With BLYP, we obtain for MgS4Se2Zn5 [#156] (4 GPa) a theoretical energy band gap of 1.81 eV.